First-principles data

Within r²SCAN, Ba2Au4ZnSi3 (P-4m2, No. 115) is found to have a states at the Fermi level per eV per atom of its element (Ba 5d) of 0.47, a states at the Fermi level per eV per atom of its element (Au 5d) of 0.11, a states at the Fermi level per eV per atom of its element (Zn 3d) of 0.006 and a states at the Fermi level per eV per atom of its element (Si 3p) of 0.50.
Within r²SCAN, Sr2Mg3In4Al (P-4m2) is found to have a states at the Fermi level per eV per atom of its element (Sr 4d) of 0.38, a states at the Fermi level per eV per atom of its element (In 5s) of 0.034, a states at the Fermi level per eV per atom of its element (In 5p) of 0.53 and a states at the Fermi level per eV per atom of its element (Al 3p) of 0.13.
NiZnGe (I4/mmm, No. 139) was studied in r²SCAN, where its states at the Fermi level per eV per atom of its element (Ni 3d) equals 0.45, its states at the Fermi level per eV per atom of its element (Zn 3d) equals 0.011, its states at the Fermi level per eV per atom of its element (Ge 4s) equals 0.10 and its states at the Fermi level per eV per atom of its element (Ge 4p) equals 0.33.
Within r²SCAN, La4MgGa (Pm, No. 6) is found to have a states at the Fermi level per eV per atom of its element (La 5d) of 0.95, a states at the Fermi level per eV per atom of its element (La 4f) of 0.12, a states at the Fermi level per eV per atom of its element (Ga 4s) of 0.031 and a states at the Fermi level per eV per atom of its element (Ga 4p) of 0.33.
Within r²SCAN, FePd6Ag3 (P21/m, No. 11) is found to have a states at the Fermi level per eV per atom of its element (Fe 3d) of 0.64, a states at the Fermi level per eV per atom of its element (Pd 4d) of 0.48 and a states at the Fermi level per eV per atom of its element (Ag 4d) of 0.073.
Y8CTe4S3 (R-3m, No. 166) was studied in r²SCAN, where its states at the Fermi level per eV per atom of its element (Y 4d) equals 0.57, its states at the Fermi level per eV per atom of its element (C 2p) equals 0.065, its states at the Fermi level per eV per atom of its element (Te 5s) equals 0.004, its states at the Fermi level per eV per atom of its element (Te 5p) equals 0.074 and its states at the Fermi level per eV per atom of its element (S 3p) equals 0.046.
Within r²SCAN, Li4Nd3Ge4 (Immm, No. 71) is found to have a states at the Fermi level per eV per atom of its element (Nd 5d) of 0.37, a states at the Fermi level per eV per atom of its element (Ge 4s) of 0.008 and a states at the Fermi level per eV per atom of its element (Ge 4p) of 0.33.
La5Ni2Cu (I4/mcm, No. 140) was studied in r²SCAN, where its states at the Fermi level per eV per atom of its element (La 5d) equals 0.96, its states at the Fermi level per eV per atom of its element (La 4f) equals 0.10, its states at the Fermi level per eV per atom of its element (Ni 3d) equals 0.30 and its states at the Fermi level per eV per atom of its element (Cu 3d) equals 0.094.
Within r2SCAN+U, Ni5MnO4(BO3)2 (Pmc21, No. 26) is found to have a states at the Fermi level per eV per atom of its element (Ni 3d) of 0.15, a states at the Fermi level per eV per atom of its element (Mn 3d) of 0.52, a states at the Fermi level per eV per atom of its element (B 2p) of 0.005 and a states at the Fermi level per eV per atom of its element (O 2p) of 0.20.
CuFeSe4 (P2/m, No. 10) was studied in r²SCAN, where its states at the Fermi level per eV per atom of its element (Cu 3d) equals 0.29, its states at the Fermi level per eV per atom of its element (Fe 3d) equals 0.44 and its states at the Fermi level per eV per atom of its element (Se 4p) equals 0.30.
Within r²SCAN, Fe3Ir3Ga2 (Pmmm) is found to have a states at the Fermi level per eV per atom of its element (Fe 3d) of 0.48, a states at the Fermi level per eV per atom of its element (Ir 5d) of 0.37, a states at the Fermi level per eV per atom of its element (Ga 4s) of 0.046 and a states at the Fermi level per eV per atom of its element (Ga 4p) of 0.12.
Bi3TeSe6 (P21/m) was studied in r2SCAN+rVV10, where its states at the Fermi level per eV per atom of its element (Bi 6s) equals 0.001, its states at the Fermi level per eV per atom of its element (Bi 6p) equals 0.014, its states at the Fermi level per eV per atom of its element (Te 5s) equals 0.011, its states at the Fermi level per eV per atom of its element (Te 5p) equals 0.20 and its states at the Fermi level per eV per atom of its element (Se 4p) equals 0.033.
Hf4NSe5 (C2/m, No. 12) was studied in r²SCAN, where its states at the Fermi level per eV per atom of its element (Hf 5d) equals 0.48, its states at the Fermi level per eV per atom of its element (N 2p) equals 0.033 and its states at the Fermi level per eV per atom of its element (Se 4p) equals 0.12.
Within r²SCAN, La2RhAgC (P4/mmm, No. 123) is found to have a states at the Fermi level per eV per atom of its element (La 5d) of 0.51, a states at the Fermi level per eV per atom of its element (La 4f) of 0.054, a states at the Fermi level per eV per atom of its element (Rh 4d) of 0.25, a states at the Fermi level per eV per atom of its element (Ag 4d) of 0.033 and a states at the Fermi level per eV per atom of its element (C 2p) of 0.091.
Ca2In6Sn (P-3m1, No. 164) was studied in r²SCAN, where its states at the Fermi level per eV per atom of its element (Ca 3d) equals 0.32, its states at the Fermi level per eV per atom of its element (In 5s) equals 0.078, its states at the Fermi level per eV per atom of its element (In 5p) equals 0.30, its states at the Fermi level per eV per atom of its element (Sn 5s) equals 0.16 and its states at the Fermi level per eV per atom of its element (Sn 5p) equals 0.19.
Within r²SCAN, HfMnGa2 (P4/mmm) is found to have a states at the Fermi level per eV per atom of its element (Hf 5d) of 0.49, a states at the Fermi level per eV per atom of its element (Mn 3d) of 0.58, a states at the Fermi level per eV per atom of its element (Ga 4s) of 0.024 and a states at the Fermi level per eV per atom of its element (Ga 4p) of 0.12.
Ta4W3Pt (Pmmm) was studied in r²SCAN, where its states at the Fermi level per eV per atom of its element (Ta 5d) equals 0.45, its states at the Fermi level per eV per atom of its element (W 5d) equals 0.53 and its states at the Fermi level per eV per atom of its element (Pt 5d) equals 0.39.
Within r²SCAN, CuAmOS (P4/nmm, No. 129) is found to have a states at the Fermi level per eV per atom of its element (Cu 3d) of 0.16, a states at the Fermi level per eV per atom of its element (Am 6d) of 0.050, a states at the Fermi level per eV per atom of its element (Am 5f) of 1.03, a states at the Fermi level per eV per atom of its element (O 2p) of 0.15 and a states at the Fermi level per eV per atom of its element (S 3p) of 0.23.
Ba5Au3 (I4/mcm, No. 140) was studied in r²SCAN, where its states at the Fermi level per eV per atom of its element (Ba 5d) equals 0.79 and its states at the Fermi level per eV per atom of its element (Au 5d) equals 0.033.
Within r²SCAN, Sr2Au4GaSi3 (P-4m2, No. 115) is found to have a states at the Fermi level per eV per atom of its element (Sr 4d) of 0.38, a states at the Fermi level per eV per atom of its element (Au 5d) of 0.12, a states at the Fermi level per eV per atom of its element (Ga 4s) of 0.12, a states at the Fermi level per eV per atom of its element (Ga 4p) of 0.38 and a states at the Fermi level per eV per atom of its element (Si 3p) of 0.47.
Within r²SCAN, La2Ni4InAl (P-3m1) is found to have a states at the Fermi level per eV per atom of its element (La 5d) of 0.65, a states at the Fermi level per eV per atom of its element (La 4f) of 0.090, a states at the Fermi level per eV per atom of its element (Ni 3d) of 0.48, a states at the Fermi level per eV per atom of its element (In 5s) of 0.037, a states at the Fermi level per eV per atom of its element (In 5p) of 0.59 and a states at the Fermi level per eV per atom of its element (Al 3p) of 0.61.
Y4ZnAl3 (Imm2, No. 44) was studied in r²SCAN, where its states at the Fermi level per eV per atom of its element (Y 4d) equals 0.94, its states at the Fermi level per eV per atom of its element (Zn 3d) equals 0.014 and its states at the Fermi level per eV per atom of its element (Al 3p) equals 0.36.
Within r²SCAN, MgHf2Ag (P4mm, No. 99) is found to have a states at the Fermi level per eV per atom of its element (Hf 5d) of 0.37 and a states at the Fermi level per eV per atom of its element (Ag 4d) of 0.027.
BaPd2InSi (P4/nmm, No. 129) was studied in r²SCAN, where its states at the Fermi level per eV per atom of its element (Ba 5d) equals 0.67, its states at the Fermi level per eV per atom of its element (Pd 4d) equals 0.28, its states at the Fermi level per eV per atom of its element (In 5s) equals 0.047, its states at the Fermi level per eV per atom of its element (In 5p) equals 0.95 and its states at the Fermi level per eV per atom of its element (Si 3p) equals 0.75.
In3AsS2 (Immm, No. 71) was studied in r²SCAN, where its states at the Fermi level per eV per atom of its element (In 5s) equals 0.22, its states at the Fermi level per eV per atom of its element (In 5p) equals 0.10, its states at the Fermi level per eV per atom of its element (As 4s) equals 0.029, its states at the Fermi level per eV per atom of its element (As 4p) equals 0.18 and its states at the Fermi level per eV per atom of its element (S 3p) equals 0.15.
Within r²SCAN, TiIrZn3 (P21/m, No. 11) is found to have a states at the Fermi level per eV per atom of its element (Ti 3d) of 0.75, a states at the Fermi level per eV per atom of its element (Ir 5d) of 0.21 and a states at the Fermi level per eV per atom of its element (Zn 3d) of 0.008.
Within r2SCAN+rVV10, Sn4PTe2Se (P2/m, No. 10) is found to have a states at the Fermi level per eV per atom of its element (Sn 5s) of 0.15, a states at the Fermi level per eV per atom of its element (Sn 5p) of 0.15, a states at the Fermi level per eV per atom of its element (P 3p) of 0.41, a states at the Fermi level per eV per atom of its element (Te 5s) of 0.014, a states at the Fermi level per eV per atom of its element (Te 5p) of 0.29 and a states at the Fermi level per eV per atom of its element (Se 4p) of 0.19.
YCu2GaAl (P4/nmm, No. 129) was studied in r²SCAN, where its states at the Fermi level per eV per atom of its element (Y 4d) equals 0.88, its states at the Fermi level per eV per atom of its element (Cu 3d) equals 0.13, its states at the Fermi level per eV per atom of its element (Ga 4s) equals 0.045, its states at the Fermi level per eV per atom of its element (Ga 4p) equals 0.57 and its states at the Fermi level per eV per atom of its element (Al 3p) equals 0.35.
Within r²SCAN, CaAg8Al4 (I4/mmm, No. 139) is found to have a states at the Fermi level per eV per atom of its element (Ca 3d) of 0.45, a states at the Fermi level per eV per atom of its element (Ag 4d) of 0.044 and a states at the Fermi level per eV per atom of its element (Al 3p) of 0.35.
Sr3Mg2Au3Sn (Amm2) was studied in r²SCAN, where its states at the Fermi level per eV per atom of its element (Sr 4d) equals 0.67, its states at the Fermi level per eV per atom of its element (Au 5d) equals 0.058, its states at the Fermi level per eV per atom of its element (Sn 5s) equals 0.023 and its states at the Fermi level per eV per atom of its element (Sn 5p) equals 0.99.
Within r²SCAN, Sc2PdGe (Fm-3m) is found to have a states at the Fermi level per eV per atom of its element (Sc 3d) of 0.80, a states at the Fermi level per eV per atom of its element (Pd 4d) of 0.17, a states at the Fermi level per eV per atom of its element (Ge 4s) of 0.028 and a states at the Fermi level per eV per atom of its element (Ge 4p) of 0.085.
Ca2Au5Al2 (P4/mmm) was studied in r²SCAN, where its states at the Fermi level per eV per atom of its element (Ca 3d) equals 0.30, its states at the Fermi level per eV per atom of its element (Au 5d) equals 0.057 and its states at the Fermi level per eV per atom of its element (Al 3p) equals 0.42.